Calculated properties

Within HSE06, PdPt6Ti (space group P4/mmm) (ε_biax = -2% in the (001) plane) is found to have a DOS within ~0.2 eV of EF of 0.666 states/eV per atom and a mean biaxial stress (tension positive) of -6.727 GPa.

BiFeO4 (space group Cmmm) was studied in HSE06, where its V/N equals 11.9 Å³/atom.